Al,Ce-codoped polar orthorhombic (Pca2_1) HfO2 with Al on 12.5% and Ce on 6.25% of the cation sites and compensating vacancies on 3.12% of the O sites (stress-free, one quasi-random Hf26Al4Ce2O62 cell) was studied in r2SCAN+rVV10, where its effective coordination number of Al equals 5.2, its mean bond length of Al equals 1.915 Å, its effective coordination number of Hf equals 6.5, its mean bond length of Hf equals 2.118 Å, its effective coordination number of Ce equals 6.6 and its mean bond length of Ce equals 2.271 Å.

Within optB88-vdW//r2SCAN+rVV10, the reaction [C8H20NSi]* + HfCl4 → Cl* + [C8H20NSi]HfCl3* at a full inhibitor layer of butyl(dimethylamino)dimethylsilane (bound by SiMe2(nBu)(NMe2) → SiC8H20N* + ½ H2; 2.0 per nm²), less one molecule per cell, on bare (110) face of tungsten (1.48 nm² cell) (remark: not checked against measurements; from a constrained structure, not a true saddle) is found to have a transition-state energy (relative to the separated reactants) of 0.42 eV and an activation barrier (from the adsorbed state) of 1.13 eV.